Calculated properties

Task: estimate the DFT-r2SCAN result for migration of the Ag interstitial in rhombohedral lanthanum aluminate (space group R3̄c, rhombohedral) (path: the lowest for long-range travel, charge +2) (remark: rough, as the host's stress is far from linear; the supercell may bias an open shell's anisotropy; depends on the cell's size; it may have changed its form; not checked against measurements).
Answer: Em under [100] uniaxial stress at +1% strain (most favourable orientation) 1.930 eV